Calculated properties

B_Al in CuAl2(001) (θ phase, Al termination, depth 4.7 Å), boron relaxes away from the ideal site by rev-vdW-DF2 (remark: this method missed its lab check on pure metals; run without spin, though it may be magnetic) → substitution energy (B taken from gaseous BH3 minus 3/2 H2, Al returned to solid Al) 0.86 eV
pair of neutral O and Au atoms in vacuum, lowest state found, V(r)/(Z_1Z_2e²/4πε_0r) by scalar-relativistic r2SCAN (remark: not checked against measurements) → screening function (0.5 Å apart) 0.0529, screening function (0.6 Å apart) 0.0346, screening function (0.7 Å apart) 0.0227, screening function (0.8 Å apart) 0.0151, screening function (0.9 Å apart) 0.0101, screening function (1 Å apart) 0.00662
a single Ag adatom on Pd(111) by r2SCAN+rVV10 (remark: this method missed its lab check on barriers; the slab's magnetism may be an artefact) → hopping diffusion barrier in the easiest direction 0.087 eV
gaseous Zr(C9H18NO)3(NMe2) (C9H18NO has SMILES CC(C)(C)N=C([O-])C(C)(C)C), from the crystal with space group P21/c, 4 formula units per primitive cell, an ordered model of a disordered crystal by rev-vdW-DF2 → dipole moment 5.86 D, mean Zr-O bond length 2.107 Å, mean Zr-N bond length 2.249 Å
polar orthorhombic (Pca21) Hf0.5Zr0.5O2 with La on 6.25% of the cation sites and compensating vacancies on 1.56% of the O sites, (111) film at +1% biaxial strain, one quasi-random Hf15Zr15La2O63 cell, uniform polarization reversal with the polar and spacer layers swapping roles by PBEsol (remark: the same calculation in r2SCAN+rVV10 missed its lab check; real films switch at far lower fields) → intrinsic coercive field from the path's steepest slope (forward) 9.4 MV/cm, intrinsic coercive field from the path's steepest slope (backward) 4.7 MV/cm
(110)-oriented SrTiO3/CaHfO3 perovskite superlattice, 1 and 1 cation planes in turn, stress-free, space group Ccc2, pseudocubic axes a ≤ b, single domain at 0 K and fixed strain by LDA (remark: the same calculation in r2SCAN+rVV10 missed its lab check; the cell is polar, so this may be a frozen ferroelectric's response; omits the quantum motion that keeps real SrTiO3 non-polar) → mean static permittivity 35.0, static permittivity normal to the layers 44.4, static permittivity along a 41.4, static permittivity along b 41.4, static permittivity along c 22.2
dissociation of adsorbed NH3 into adsorbed NH2 and H on Rh(111) with 1.9 preadsorbed Cp ligands per nm², 1.57 nm² surface supercell by RPBE//rev-vdW-DF2 (remark: not checked against measurements) → reaction energy (each species adsorbed separately) 0.21 eV
O vacancy occupied by two H in amorphous In-Ga-Zn oxide with In:Ga:Zn = 2:1:3 by r2SCAN (remark: a learned potential made the glass; not checked against measurements) → standard deviation over sites of the reaction energy per H of filling the vacancy from H2 gas (charge 0 when empty and 0 when filled, Fermi level at the conduction band minimum) 0.34 eV, standard deviation over sites of the reaction energy per H of filling the vacancy from H2 gas (charge +2 when empty and 0 when filled, Fermi level at the conduction band minimum) 0.25 eV
reaction W((CH3)3CN)2(N(CH3)2)* → W((CH3)3CN)(N(CH3)2)* + (CH3)3CN* on W(110) by optB88-vdW//rev-vdW-DF2 (remark: this method puts whole depositions too far uphill) → reaction energy (each species adsorbed separately) -1.20 eV
hydroxylated m-ZrO2(-111) with 4.5 × 10¹⁴ bridging OH/cm², reaction [C2H3O2]* + Zr(NMe2)4 → NMe2* + [C2H3O2]Zr(NMe2)3* (Zr(NMe2)4 = tetrakis(dimethylamido)zirconium) at a full inhibitor layer of acetic acid (bound by AcOH + OH* → C2H3O2* + H2O; 4.5 per nm²), less one molecule per cell,, supercell area 1.33 nm², p_gas = 10 Pa by transition-state theory on r2SCAN+rVV10 (remark: not checked against measurements; from a constrained structure, not a true saddle; in the adsorbed product the ligand only bridges to the surface; the constraint may raise the top; the product can fall back, so it assumes a further step that takes 1 s; with estimated vibrations) → log10 of the net rate per site in s⁻¹, ignoring competing reactions (150 °C) -13.5, log10 of the net rate per site in s⁻¹, ignoring competing reactions (250 °C) -15.0, log10 of the net rate per site in s⁻¹, ignoring competing reactions (350 °C) -16.0
beta-Si3N4 [P6_3/m], Al incorporated on the Si sublattice paired with O at an interstitial site, charge 0, spin 1/2, about C1 symmetry, nucleus: Si with 4 N at 1.73 to 1.74 Å, 3.29 Å from the atom with the most spin by DD-PBE0 on HSE06 geometries → net spin on the atom (in its Voronoi cell) 0.006 electrons
t-HfO2:Nd (P42/nmc) with 6.25% Nd on the cation sublattice and 1.56% charge-compensating V_O on the O sublattice, film constrained in plane to the (001) net of the polar phase, biaxially strained by -2%, own lowest-energy orientation, alloy modeled by one Hf30Nd2O63 SQS by r2SCAN+rVV10 (remark: not checked against measurements; the tetragonal cell is distorted, and is tetragonal only on average) → mean optical permittivity 4.73
an isolated pair of neutral Na and Bi atoms, lowest electronic state found, relative to the separate atoms by scalar-relativistic r2SCAN (remark: not checked against measurements) → interaction energy (0.6 Å apart) 784.9 eV, interaction energy (0.7 Å apart) 471.3 eV, interaction energy (0.8 Å apart) 297.8 eV
the gas-phase reaction SeH(OMe) → SeH2 + HCHO by ωB97M-V → magnitude of the transition state's imaginary frequency 1228 cm-1, C-H distance in the transition state (breaking bond) 1.283 Å, Se-O distance in the transition state (breaking bond) 2.308 Å, Se-H distance in the transition state (forming bond) 1.881 Å
Re(0001) at a terrace loading of 1.0 F/nm², etch step *ReO3 + *F → ReO3F(g) (the Re is an adatom, and takes F from the terrace), surface unit cell of 1.05 nm² by r2SCAN+rVV10 (remark: not checked against measurements) → reaction energy (to the separated products) 3.41 eV
t-Hf0.5Zr0.5O2:Ca (P42/nmc) with 6.25% Ca on the cation sublattice and 3.12% charge-compensating V_O on the O sublattice, film constrained in plane to the (001) net of the polar phase, biaxially strained by 0%, own lowest-energy orientation, alloy modeled by one Hf15Zr15Ca2O62 SQS by r2SCAN+rVV10 (remark: the tetragonal cell is distorted, and is tetragonal only on average) → mean Born effective charge of Ca 2.53 e, mean Born effective charge of Hf 5.20 e, mean Born effective charge of Zr 5.32 e, mean Born effective charge of O -2.63 e
α-cristobalite SiO2(101) with 4.9 single silanols per nm², Al atom (in C4H10AlO4; bonded to O and C, and to 2 O of the surface) of the adsorbed product of the step O-AlMe(OiPr)* + O3 → O-AlMe(OCMe2-OOOH)* (earlier: AlMe2(OiPr) monomer binds at O-H and loses Me as CH4), coverage 0.61 per nm² by HSE06 ΔSCF on r2SCAN+rVV10 geometries (remark: not checked against measurements; the product may have lower forms) → core-level Al 2p3/2 binding-energy shift (relative to Al bonded to O and 2 C in gaseous AlMe2(OiPr)) 0.10 eV
hydrogen interstitial (H_i) in low-density amorphous InGaZnO4, density 4.75 g/cc, H attached to In at a distance of 1.79 Å, q = -1, no O closer to H than the one at 2.59 Å by r2SCAN (remark: a learned potential made the glass; this method's wavenumbers just missed their lab check) → highest harmonic wavenumber of H 1496 cm-1, Bader charge of H -0.42 e
H-terminated Si(001)-(2×1), band of the antisymmetric B-H stretch of BH2 bonded to Ge and Si (one mode per cell) at the reacting site after the step BH3(g) + H* → BH2* + H2(g) (at a surface Ge atom next to Si), 2.4 nm² supercell by PBEsol (remark: the product may have lower forms) → mean length of the stretching bonds 1.204 Å
pair of neutral As and Au atoms in vacuum, energies in the center-of-mass system, collision at zero impact parameter, lowest state found by scalar-relativistic CCSD(T) (remark: not checked against measurements) → distance of closest approach (at 1 eV) 1.860 Å, distance of closest approach (at 3 eV) 1.776 Å, distance of closest approach (at 10 eV) 1.614 Å, distance of closest approach (at 30 eV) 1.411 Å, distance of closest approach (at 100 eV) 1.161 Å, distance of closest approach (at 300 eV) 0.928 Å
non-crystalline In–Ga–Zn oxide with [In]:[Ga]:[Zn] = 1:2:1, Ga atom (neighbours O at 1.82, 1.83 and 1.84 Å; nearest metal Zn at 2.79 Å; 1.87 Å from the defect) with the most spin in its sphere at an O vacancy (charge +1; the missing O was bonded to 1 In, 2 Ga and 1 Zn; nearest metals Ga at 1.9 Å, Zn at 2.0 Å, In at 2.3 Å, Ga at 2.5 Å and Ga at 3.1 Å) by r2SCAN (remark: a learned potential made the glass; this form is never the stable one in HSE06) → net s spin on the atom (in its PAW sphere) 0.039 electrons, net p spin on the atom (in its PAW sphere) 0.058 electrons, net d spin on the atom (in its PAW sphere) 0.016 electrons
periodic (100) heterostructure of rutile-structured TiO2 and SnO2, 2 and 1 cation planes in turn, stress-free, space group Pnn2, the ideal rutile cell's axes by PBEsol (remark: not checked against measurements; the rutile cell can't hold a distortion that may lower it; functionals disagree on how polar it is; the cell is polar, so this may be a frozen ferroelectric's response; undoped rutile TiO2 comes out much too soft) → ionic polarization from formal charges 16.0 μC/cm²
the aqueous equilibrium [VO2(H2O)4]⁺ + C6H8O7 ⇌ [VO(C6H7O7)(OH)(H2O)]⁺ + 3 H2O, ligand, in any protonation state: citrate by PBE0-D3(BJ)/SMD//B3LYP-D4 with 12 explicit outer waters (remark: not checked against measurements, and ωB97M-V/SMD's mean absolute error on binding constants is 1.8 log units) → log10 of the equilibrium constant at 25 °C 4.1
layer of Cl* adatoms on Si-terminated TiSi(210) (axis convention b < c < a), 0.97 nm² surface supercell by r2SCAN+rVV10//rev-vdW-DF2 (remark: not checked against measurements) → mean formation energy per adsorbate (8.2 per nm², against Cl2(g)) -2.11 eV, mean formation energy per adsorbate (10.3 per nm², against Cl2(g)) -1.86 eV
gas-phase ion-pair formation e⁻ + NiCp(allyl) → Ni(allyl)⁺ + Cp⁻ + e⁻ by B2GP-PLYP-D3(BJ)//ωB97X-D3(BJ) (remark: not checked against measurements) → thermochemical threshold energy at 0 K 8.78 eV
O2 adsorbed on the Ru(10-15) surface precovered with 5.9 × 10^14 C2H5/cm², 1.35 nm² surface supercell by r2SCAN+rVV10//rev-vdW-DF2 (remark: the same calculation in rev-vdW-DF2 missed its lab check on clean surfaces; it may split as it lands; the layer has a lower arrangement that the search missed; the search may have missed a lower arrangement of the layer) → adsorption energy (negative if bound) -2.09 eV
wurtzite AlN [P63mc], Si on Al's site next to a vacancy of Al, charge -2 by r2SCAN (remark: such values missed their lab check) → initial-state N 1s binding-energy shift from the perfect crystal (one atom 1.1 Å from the defect's centre) -1.61 eV, initial-state N 1s binding-energy shift from the perfect crystal (mean over 2 atoms 2.4 Å from the defect's centre) -0.08 eV, initial-state N 1s binding-energy shift from the perfect crystal (one atom 2.6 Å from the defect's centre) -2.56 eV, initial-state N 1s binding-energy shift from the perfect crystal (one atom 2.8 Å from the defect's centre) -2.17 eV, initial-state N 1s binding-energy shift from the perfect crystal (one atom 3.2 Å from the defect's centre) -0.14 eV, initial-state N 1s binding-energy shift from the perfect crystal (one atom 3.5 Å from the defect's centre) -2.56 eV
tetragonal polymorph of HfO2 (P42/nmc), film constrained in plane to the (101) net of the polar phase, biaxially strained by +2%, in its own energetically favored orientation by PBEsol (remark: not checked against measurements; the tetragonal cell is distorted, and is tetragonal only on average) → mean optical permittivity 5.12
MoSi2 film grown by thermal ALD from sequential MoI4 and SiH3CH3 exposures, in that order, on Si-terminated tetragonal-phase MoSi2(112), doses: 10 Pa for 2 s then 100 Pa for 10 s, with 5 s purges by a mean-field microkinetic model on RPBE//rev-vdW-DF2 (worse than guessing on published processes) (remark: this model missed its lab check; growth from the precursor alone may be false; saturation is unsure, as dense layers rebuild the surface; unlimited, CVD-like growth from an endless supply of gas, off the film's composition; not yet steady) → net Mo growth per cycle (300 °C) 0.33 atoms/nm², net Si growth per cycle (300 °C) 0.041 atoms/nm²
wurtzite GaN doped with 16.7% B on the cation sites, (0001) film, biaxial strain ε = +2%, one quasi-random cation arrangement in a Ga40B8N48 cell by r2SCAN+rVV10 (remark: not checked against measurements) → electromechanical coupling kt² 2.2 %
amorphous ZrO2/SiO2 bilayer with both layers amorphous, interface no. 2 by HSE06 (remark: one small model of the interface; this method missed its lab check) → valence band offset (VBM of amorphous ZrO2 less that of amorphous SiO2) 0.46 eV, conduction band offset (CBM of amorphous SiO2 less that of amorphous ZrO2) 1.95 eV
amorphous oxide of Ga and Zn in the atomic ratio 1:1, O atom (bonded to 1 Ga and 3 Zn at 1.93 to 2.06 Å), quenched sample no. 2, free of defects by r2SCAN (remark: such values missed their lab check; a learned potential made the glass) → quadrupole coupling C_Q of ¹⁷O 2.23 MHz, field-gradient asymmetry η 0.81